First-principles data

Calculations on Cd incorporated on the Si sublattice in β-N₄Si₃ (No. 176) (charge 0, spin 1, about Cs symmetry, nucleus: Si with 4 N at 1.72 to 1.73 Å, 1.73 Å from the atom with the most spin) with hybrid DFT (HSE06) (remark: the isotropic part lacks core polarization) yield a smallest-magnitude principal value of the ²⁹Si hyperfine tensor of 14.0 MHz, a ²⁹Si hyperfine parameter A_2 (principal values ordered by magnitude) of 14.4 MHz and a largest-magnitude principal value of the ²⁹Si hyperfine tensor of 14.5 MHz. Calculations on Si on Hf's site next to interstitial N in monoclinic HfO2 (P21/c) (charge +2, spin 1/2, about C1 symmetry, nucleus: Si with 4 O at 1.64 to 1.85 Å and 1 N at 1.78 Å, part of the defect, 1.78 Å from the atom with the most spin) with hybrid DFT (HSE06) (remark: the isotropic part lacks core polarization) yield a smallest-magnitude principal value of the ²⁹Si hyperfine tensor of 24.2 MHz, a ²⁹Si hyperfine parameter A_2 (principal values ordered by magnitude) of 26.1 MHz and a largest-magnitude principal value of the ²⁹Si hyperfine tensor of 27.2 MHz. With hybrid DFT (HSE06), we obtain for a defect pair of N incorporated on the C sublattice and a C-on-Si antisite in 4H-CSi (4H polytype, charge 0, spin 1/2, on the hexagonal site of C and the quasi-cubic site of Si, about Cs symmetry, nucleus: Si with 4 C at 1.88 to 1.94 Å, 3.05 Å from the atom with the most spin, mean of 2 alike) (remark: the isotropic part lacks core polarization) a smallest-magnitude principal value of the ²⁹Si hyperfine tensor of -17.5 MHz, a ²⁹Si hyperfine parameter A_2 (principal values ordered by magnitude) of -18.3 MHz and a largest-magnitude principal value of the ²⁹Si hyperfine tensor of -23.8 MHz. With hybrid DFT (HSE06), we obtain for a defect pair of N incorporated on the O sublattice and F incorporated on the O sublattice in zircon-type HfO₄Si (charge -1, spin 1/2, about Cs symmetry, nucleus: Si with 1 N at 1.63 Å, 2 O at 1.65 Å and 1 Si at 2.64 Å, with the most spin) (remark: this charge is never the stable one; the isotropic part lacks core polarization) a smallest-magnitude principal value of the ²⁹Si hyperfine tensor of -479 MHz, a ²⁹Si hyperfine parameter A_2 (principal values ordered by magnitude) of -480 MHz and a largest-magnitude principal value of the ²⁹Si hyperfine tensor of -619 MHz. With hybrid DFT (HSE06), we obtain for a defect pair of Zr incorporated on the Si sublattice and S incorporated on the O sublattice in alpha-quartz O₂Si (charge +1, spin 1/2, about C1 symmetry, nucleus: Si with 3 O at 1.60 Å and 1 S at 2.13 Å, 2.13 Å from the atom with the most spin) (remark: the isotropic part lacks core polarization) a smallest-magnitude principal value of the ²⁹Si hyperfine tensor of 25.6 MHz, a ²⁹Si hyperfine parameter A_2 (principal values ordered by magnitude) of 26.3 MHz and a largest-magnitude principal value of the ²⁹Si hyperfine tensor of 27.6 MHz. Calculations on a defect pair of Ga at a substitutional site and Au at a substitutional site in Si (charge 0, spin 1, about C3v symmetry, nucleus: Si with 4 Si at 2.35 to 2.36 Å, 5.94 Å from the atom with the most spin, mean of 6 alike) with hybrid DFT (HSE06) (remark: the ground state is unsure; the isotropic part lacks core polarization) yield a smallest-magnitude principal value of the ²⁹Si hyperfine tensor of -7.02 MHz, a ²⁹Si hyperfine parameter A_2 (principal values ordered by magnitude) of -7.27 MHz and a largest-magnitude principal value of the ²⁹Si hyperfine tensor of -13.8 MHz. Calculations on a defect pair of Si incorporated on the Al sublattice and Hf incorporated on the Al sublattice in theta-Al₂O₃ (No. 12) (charge +1, spin 1/2, on the Al site with 4 O at a mean 1.77 Å and the Al site with 6 O at a mean 1.93 Å, about Cs symmetry, nucleus: Si with 4 O at 1.63 to 1.66 Å, part of the defect, 3.23 Å from the atom with the most spin) with hybrid DFT (HSE06) (remark: this charge is never the stable one; the isotropic part lacks core polarization) yield a smallest-magnitude principal value of the ²⁹Si hyperfine tensor of -5.55 MHz, a ²⁹Si hyperfine parameter A_2 (principal values ordered by magnitude) of -5.65 MHz and a largest-magnitude principal value of the ²⁹Si hyperfine tensor of -6.53 MHz. Calculations on a defect pair of F at an interstitial site and B incorporated on the Si sublattice in zinc-blende GeSi (No. 216) (an ordered alloy, charge -1, spin 1/2, about C3v symmetry, nucleus: Si with 4 Ge at 2.40 to 2.41 Å, 3.83 Å from the atom with the most spin, mean of 3 alike) with hybrid DFT (HSE06) (remark: this charge is never the stable one; probably depends on the cell's size; rough, as it's sensitive to the k-mesh; the isotropic part lacks core polarization) yield a smallest-magnitude principal value of the ²⁹Si hyperfine tensor of -9.16 MHz, a ²⁹Si hyperfine parameter A_2 (principal values ordered by magnitude) of -9.62 MHz and a largest-magnitude principal value of the ²⁹Si hyperfine tensor of -9.64 MHz. With hybrid DFT (HSE06), we obtain for Si on Ga's site next to a vacancy of As in zinc-blende GaAs (F-43m) (charge +1, spin 1/2, about Cs symmetry, nucleus: Si with 3 As at 2.39 Å, part of the defect and with the most spin) (remark: this charge is never the stable one; the isotropic part lacks core polarization) a smallest-magnitude principal value of the ²⁹Si hyperfine tensor of -500 MHz, a ²⁹Si hyperfine parameter A_2 (principal values ordered by magnitude) of -500 MHz and a largest-magnitude principal value of the ²⁹Si hyperfine tensor of -632 MHz.